Computed values

DFT-r2SCAN predicts that the Sn4 Ti1 Zr1(311) surface in F222, no. 22 has a ΔE_ads of undissociated H₂ at the r²SCAN level of -0.47 eV.
DFT-r2SCAN gives the Ba9 O27 W7(0001) surface in R3̄m, no. 166 a ΔE_ads of undissociated H₂ at the r²SCAN level of -0.07 eV.
DFT-r2SCAN predicts that the (001) surface of LaMo2Si2C in P4/mmm has a ΔE_ads of undissociated H₂ at the r²SCAN level of -0.22 eV.
DFT-r2SCAN gives the (010) surface of CrB-type YSi in Cmcm a ΔE_ads of undissociated H₂ at the r²SCAN level of -0.17 eV.
DFT-r2SCAN gives the Cu5 Ge1 Ni1 Sn1(100) surface in Pm, no. 6 a ΔE_ads of undissociated H₂ at the r²SCAN level of -0.14 eV.
DFT-r2SCAN predicts that the Ca1 O10 Si2 Sr5(111̄) surface in C2/c, no. 15 has a ΔE_ads of undissociated H₂ at the r²SCAN level of -0.15 eV.
DFT-r2SCAN predicts that the C2 S2 Tl1 Zr3(0001) surface in R3̄m, no. 166 has a ΔE_ads of undissociated H₂ at the r²SCAN level of -0.06 eV.
DFT-r2SCAN predicts that the Hf1 N1 Nb1 O3(1̄11) surface in P1̄, no. 2 has a ΔE_ads of undissociated H₂ at the r²SCAN level of -0.12 eV.
DFT-r2SCAN gives the (001) surface of IrMoO6 in P21/c a ΔE_ads of undissociated H₂ at the r²SCAN level of -0.08 eV.
DFT-r2SCAN gives the (001) surface of Cu7Pd24InS14 in Cm a ΔE_ads of undissociated H₂ at the r²SCAN level of -0.43 eV.
DFT-r2SCAN gives the S3 V2(101̄) surface in P2₁/m, no. 11 a ΔE_ads of undissociated H₂ at the r²SCAN level of -0.10 eV.
DFT-r2SCAN predicts that the O7 Sr4 W1(001) surface in P2₁, no. 4 has a ΔE_ads of undissociated H₂ at the r²SCAN level of -0.12 eV.
DFT-r2SCAN predicts that the Ga4 S1 Se3(112̄0) surface in P6₃mc, no. 186 has a ΔE_ads of undissociated H₂ at the r²SCAN level of -0.08 eV.
DFT-r2SCAN predicts that the Bi1 Ge2 Pd6(112̄2) surface in P6̄2c, no. 190 has a ΔE_ads of undissociated H₂ at the r²SCAN level of -0.33 eV.
DFT-r2SCAN predicts that the Ca2 Na3 O6 Sb1(103) surface in Fddd, no. 70 has a ΔE_ads of undissociated H₂ at the r²SCAN level of -0.08 eV.
DFT-r2SCAN predicts that the (102) facet of roquesite (CuInS₂) has a ΔE_ads of undissociated H₂ at the r²SCAN level of -0.06 eV.
DFT-r2SCAN predicts that the Si1 Te7 Y6(120) surface in P1̄, no. 2 has a ΔE_ads of undissociated H₂ at the r²SCAN level of -0.19 eV.
DFT-r2SCAN gives the F1 Mg1 N1 Se2 Y2(201) surface in P1̄, no. 2 a ΔE_ads of undissociated H₂ at the r²SCAN level of -0.16 eV.
DFT-r2SCAN predicts that the Al19 As20 Sc1(310) surface in P4̄, no. 81 has a ΔE_ads of undissociated H₂ at the r²SCAN level of -0.24 eV.
DFT-r2SCAN gives the (0001) surface of ilmenite-type ZnSiO3 in R-3 a ΔE_ads of undissociated H₂ at the r²SCAN level of -0.13 eV.
DFT-r2SCAN gives the (010) surface of Sr2YTaO6 in P21/c a ΔE_ads of undissociated H₂ at the r²SCAN level of -0.18 eV.
DFT-r2SCAN predicts that the As7 Mo1 Re2(100) surface in Fmm2, no. 42 has a ΔE_ads of undissociated H₂ at the r²SCAN level of -0.41 eV.
DFT-r2SCAN predicts that the Na1 Nb2 O5(100) surface in C2/m, no. 12 has a ΔE_ads of undissociated H₂ at the r²SCAN level of -0.07 eV.
DFT-r2SCAN predicts that the As3 Co2 Sb3(101̄1) surface in R3̄, no. 148 has a ΔE_ads of undissociated H₂ at the r²SCAN level of -0.49 eV.